| Formula | Space group | System | Functional | Remark | Result |
|---|---|---|---|---|---|
| SiO<sub>2</sub>(101) (α-cristobalite, 4.9 single silanols/nm²) | - | reaction Y-O-H* + SiMe3(NMe2) → Y-O-SiMe3* + HNMe2 (next cycle's ligand exchange; following O-H* + YCp3 → O-Y(C5H5)2* + CpH and then O-Y(C5H5)2* + H2O → O-Y(C5H5)(OH)* + CpH and then O-Y(C5H5)(OH)* + H2O → O-Y(OH)2* + CpH; the grafted Y is bonded to three O and one OH of the surface), 1.63 nm² cell | HSE06-D3(BJ)//r2SCAN+rVV10 | r2SCAN+rVV10 missed its lab check on barriers; a barrierless path may exist; a surface group had already gained or lost an atom, unlike in the equation; the reference surface relaxed to a lower form; the starting fragment isn't quite the equation's | E<sub>act</sub> (adsorbed reactants → TS) 1.41 eV; E<sub>TS</sub> relative to the separated reactants 0.57 eV; transition-state energy relative to the adsorbed products 1.89 eV; overall ΔE‡ including the desorption step (greatest rise from any state to any that follows it) 1.41 eV |
| gaseous AsMe2(OtBu) | - | name: (tert-butoxy)dimethylarsine | binary-encounter-Bethe (BEB) theory on Hartree-Fock orbitals with an ωB97M-V threshold | not checked against measurements | incident electron energy at maximum ionization cross section 75 eV |
| cubic BAs | F-43m | Be on B's site next to interstitial H, charge 0, Cs symmetry, atom: the defect's H, with 1 Be and 1 As as neighbours | DFT (r2SCAN) | - | on-site force constant along the stiffest axis (all other atoms fixed) 12.2 eV/Å²; on-site force constant along the intermediate principal axis (all other atoms fixed) 5.12 eV/Å²; self-force constant along the softest principal axis with the rest of the lattice frozen 1.05 eV/Å²; ΔZPE (H − D, harmonic approximation) 62 meV |
| Mo(110), with half a layer of O in threefold hollows (2×1) | - | C atom (bonded to 2 H and 2 C; one of 2 alike) of intact adsorbed tricarbonyl(1,3-cyclohexadiene)ruthenium, coverage 0.89 per nm² | r2SCAN on r2SCAN+rVV10 geometries | a bond of the surface opens | atoms-in-molecules (AIM) charge on C in the ground state 0.05 e |
| amorphous indium-zinc oxide (5:1 In:Zn) | - | O atom (neighbours In at 2.10 Å (which has 5 O), In at 2.11 Å (6 O), In at 2.19 Å (6 O); 2.38 Å from the defect) at interstitial H (charge -1; as H on metal; nearest metals In at 1.8 Å, In at 2.1 Å, In at 2.8 Å, In at 3.1 Å and In at 3.2 Å) | HSE06 on r2SCAN geometries | such values missed their lab check; a learned potential made the glass; usually not the lowest form at this charge | C_Q (e²qQ/h) of ¹⁷O 4.19 MHz; electric-field-gradient (EFG) asymmetry η 0.68 |
| Si<sub>0.5</sub>Ge<sub>0.5</sub>(100)-(2×1):H (one H per dimer atom) | - | etch step (*Ge)2(*SiH)Ge• + C2F6(g) → (*Ge)2(*SiH)GeF + CF3(CF2)(g) (the dangling bond taking F from C2F6), 1.22 nm² cell | r2SCAN+rVV10 | one random arrangement of the alloy | zero-point contribution to the activation barrier measured from the adsorbed reactant -0.09 eV; ZPE(TS) − ZPE(separated reactants) -0.08 eV; zero-point vibrational energy (ZPVE) correction to the pre-reaction adsorption energy 0.01 eV; ZPE correction to the reaction energy (separated reactants → separated products) -0.07 eV |
| PtAl2 | Fm-3m | fluorite-type structure, under a constant hydrostatic pressure of 4 GPa, in shear on (001) along [110], other stresses relaxed, stress and strain counted from the hydrostatic state | DFT (r2SCAN) | past the first instability in r2SCAN | τ<sub>true</sub> at shear strain γ = 31.5% 10.7 GPa; τ<sub>true</sub> at shear strain γ = 35% 12.3 GPa |
| Cl on O's site in a stack of amorphous Ta<sub>2</sub>O<sub>5</sub> between TiN(001) electrodes with 5.2 more O per nm² | - | 2.2 Å from the electrode's outer plane at interface 1, at a site bonded to 1 Ta + 1 Ti, 8.6×10¹³ per cm² | hybrid DFT (HSE06) | one site in one model; only its sign was checked against measurements | change in n-type Schottky barrier height, ΔSBH_n (positive with rising EWF) -0.08 eV |
| aminated monoclinic HfO2(001), with 3.8 bridging NH2 and 3.8 bridging OH per nm², then modified (added HCl: 1.9 per nm²) | - | recoil ejection of Cl from the surface, kick along the outward normal to the Cl atom, which has 2 Cl-Hf bonds to the surface and lies 0.96 Å below the highest atom, 1.06 nm² cell at 0 K | DFT (r2SCAN) | not checked against measurements | unrelaxed removal energy of neutral Cl (all atoms fixed) 5.52 eV |
| H<sub>3</sub>O⁺-assisted cleavage of the Si–N bond of Si(NHSiH<sub>3</sub>)<sub>2</sub>(NH<sub>2</sub>)-NH<sub>2</sub> (a Si3N4 model cluster) by H<sub>3</sub>PO<sub>4</sub> in water | - | 3 further explicit waters, etchant at 1 mol/L, its parts already together, associative path | ωB97M-V/C-PCM//B3LYP-D4 | this method missed its lab check | ΔG<sub>RC</sub> relative to isolated reactants (T = 25 °C) -12.7 kJ mol⁻¹; G<sub>rel</sub> of the 1st TS (forming Si–O bond, 25 °C, zero at separated reactants) -12.4 kJ mol⁻¹; relative Gibbs energy of the intermediate adduct (25 °C, separated reactants taken as zero) -79.4 kJ mol⁻¹; G<sub>rel</sub>(TS2) at 25 °C (Si–N bond rupture, isolated reactants = 0) -58.8 kJ mol⁻¹; free energy of the product complex with respect to the isolated reactants at 25 °C -111.3 kJ mol⁻¹ |
| the reaction Ir(Me-amd)(CO)2* → Ir(CO)2* + Me-amd* on Ir(111) precovered with 7.4 Si per nm² | - | 1.61 nm² cell, Me-amd: N,N'-dimethylacetamidinate | harmonic transition-state theory on RPBE//rev-vdW-DF2 | the barrier may be far too high, as the path may not begin at the reactant's lowest pose; the path may rise further; only an estimate, as no saddle converged; may be too fast, as any rise to the separated fragments isn't counted | log10 of the reactive sticking coefficient at 300 °C -5.1 |
| amorphous In-Ga-Zn-O (In:Ga:Zn = 1:1:2) | - | Zn atom (bonded to 4 O; 2.99 Å from the defect) at interstitial H (charge -1; as a hydroxyl; nearest metals Zn at 2.2 Å, In at 2.4 Å, Zn at 2.4 Å, Zn at 2.7 Å and Zn at 3.0 Å) | DFT (r2SCAN) | such values missed their lab check; a learned potential made the glass; it may ionize in a larger cell; metals trap two of the electrons, and in HSE06 such forms are almost never as stable as charge +1; the sign means little, as η is near 1 | ⁶⁷Zn quadrupolar coupling constant C_Q 20.6 MHz; electric-field-gradient (EFG) asymmetry η 0.91 |
| amorphous In-Ga-Zn oxide (In:Ga:Zn = 1:2:1) | - | O atom (neighbours Ga at 1.81 Å (which has 4 O), Zn at 1.83 Å (3 O), Zn at 1.96 Å (4 O); 2.87 Å from the defect) at an O vacancy (charge +2; the missing O was bonded to 1 In, 1 Ga and 1 Zn; nearest metals Zn at 2.4 Å, Ga at 2.8 Å, In at 2.9 Å, Ga at 3.1 Å and Ga at 3.2 Å), 1 eV broadening, energy scale calibrated to ZnO's measured peak | r2SCAN with half a core hole | not checked against measurements; a learned potential made the glass | σ<sub>peak</sub> (O K-edge absorption, 1st of 3 peaks) 1.36 Mb; X-ray absorption cross-section σ at the 2nd of 3 O K-edge peaks 1.07 Mb; maximum cross-section of the 3rd of 3 peaks in the O K-edge absorption spectrum 0.47 Mb |
| Mo3Al | Pm-3n | interstitial Ar, most stable site, Ar next to 3 Mo and 2 Al | DFT (r2SCAN) | rough, from a coarse k-mesh | V<sub>rel</sub> 23.3 Å^3 |
| H at a subsurface interstitial site of Ru(0001) | - | 1.7 H atoms/nm², most stable site 2.15 to 4.3 Å deep | RPBE on rescaled rev-vdW-DF2 geometries | - | E<sub>abs</sub>(H) vs. ½ H<sub>2</sub>(g) (exothermic if < 0) 0.49 eV |
| (2×1) reconstruction of clean Si(001) | - | band of the scissor of GeH2 bonded to two Ge (mixed with the scissor of GeH2 bonded to Ge; one mode per cell) at the reacting site after the step Ge2H6(g) → Ge2H5* + H* (at the two atoms of one dimer (bare Si and bare Ge)), 2.4 nm² cell | r2SCAN+rVV10 | not checked against measurements; the product may have lower forms | infrared band strength per cell for out-of-plane polarisation 43 km/mol |
| amorphous In-Ga-Zn oxide (In:Ga:Zn = 2:3:1) | - | O atom (bonded to 1 In and 2 Ga; 2.64 Å from the defect) at an O vacancy (charge 0; the missing O was bonded to 2 Ga and 1 Zn; nearest metals Ga at 0.9 Å, Ga at 2.0 Å, Zn at 2.2 Å, Zn at 2.9 Å and Ga at 3.2 Å) | LAK on r2SCAN geometries | such values missed their lab check; a learned potential made the glass; includes a lasting rearrangement of the glass | C_Q (e²qQ/h) of ¹⁷O -4.53 MHz |
| amorphous In-Ga-Zn oxide (In:Ga:Zn = 5:1:6) | - | Zn atom (bonded to 4 O; 3.64 Å from the defect) at an O vacancy with one H 2.5 Å away (charge -1; as H on metal; the missing O was bonded to 2 In and 2 Zn; the metals nearest to the vacant site are In at 1.6 Å, In at 1.9 Å, In at 2.5 Å, Zn at 2.5 Å and Zn at 2.8 Å) | DFT (r2SCAN) | such values missed their lab check; a learned potential made the glass; it may ionize in a larger cell; metals trap two of the electrons, and in HSE06 such forms are almost never as stable as charge +1; includes a lasting rearrangement of the glass | ⁶⁷Zn quadrupolar coupling constant C_Q 14.0 MHz; electric-field-gradient (EFG) asymmetry η 0.61 |
| diffusion of the pair of substitutional Sb and a vacancy on Si sites along the (112)[1-10] symmetric tilt grain boundary in C11b WSi2 | - | - | DFT (PBEsol) | not checked against measurements | defect formation energy at the boundary minus that of the same defect in bulk WSi<sub>2</sub> -3.21 eV |
| a-SrTiO<sub>3</sub> | - | reaction Ti-O + H2 → Ti-H + H-O of one molecule with one Ti-O bond, at one 1.79 Å bond picked for a low transition state, with the attacked Ti bonded to 5 O, and the leaving O to 1 Ti and 3 Sr at angles of 108°, 119° and 131° to the bond | r2SCAN on r2SCAN+rVV10 geometries | barely checked against measurements; a learned potential made the glass; other bonds change too; probably about 0.2 eV too low, to judge by coupled cluster on molecules; the search is unsure in glasses with a metal; reducing the cations instead may be far more favourable; the attacked bond doesn't fully break | ΔE‡ (relative to the separated gas molecule and glass) 0.88 eV |
| aqueous-phase Si–Br bond breaking by F⁻ attack on a Si(SiH<sub>3</sub>)<sub>3</sub>–Br cluster representing silicon after halogen etching | - | 4 further explicit waters, etchant at 1 mol/L, associative path | ωB97M-V/SMD//B3LYP-D4 | this method missed its lab check; no saddle was found, so a constrained structure stands in for it | G<sub>rel</sub> of the 1st TS (forming Si–F bond, 25 °C, zero at separated reactants) 22.2 kJ mol⁻¹; G<sub>rel</sub>(TS2) at 25 °C (Si–Br bond rupture, isolated reactants = 0) -39.7 kJ mol⁻¹ |
| amorphous indium-zinc oxide (2:1 In:Zn) | - | In atom (bonded to 5 O at 2.01 to 2.30 Å), defect-free, quenched sample 4 | LAK on r2SCAN geometries | such values missed their lab check, which had only other elements; a learned potential made the glass | ¹¹⁵In C_Q -304 MHz |
| β-Si<sub>3</sub>N<sub>4</sub>(0001) terminated with 6.0 NH<sub>2</sub> and 6.0 NH groups per nm² | - | reaction N-InMe2* + N2H4 → N-InMe(NHNH2)* + CH4 (co-reactant's ligand exchange; following N-H* + InMe3 → N-InMe2* + CH4; the grafted In is bonded to one N and two NH2 of the surface), 1.50 nm² cell | HSE06-D3(BJ)//r2SCAN+rVV10 | not checked against measurements | E(separated products) − E(separated reactants) -0.44 eV; reaction energy ΔE at the best site sampled, with reactants and products at infinite separation -0.84 eV; energy of the adsorbed products relative to the separated reactants, prior to desorption -0.66 eV; E<sub>des</sub> of the gas-phase product 0.22 eV |
| HfOsGe | P-62m | - | TASK | not checked against measurements; the lattice has imaginary phonons at 295 K in one or more functionals | ballistic-limit conductance per cross-sectional area, current crossing the (0001) plane 0.753 ×10¹⁵ S/m²; ballistic-limit conductance per cross-sectional area, current crossing the (10-10) plane 0.230 ×10¹⁵ S/m²; ballistic-limit conductance per cross-sectional area, current crossing the (11-20) plane 0.229 ×10¹⁵ S/m²; ballistic-limit conductance per cross-sectional area, current crossing the (10-11) plane 0.654 ×10¹⁵ S/m²; direction-averaged specific Sharvin conductance 0.464 ×10¹⁵ S/m² |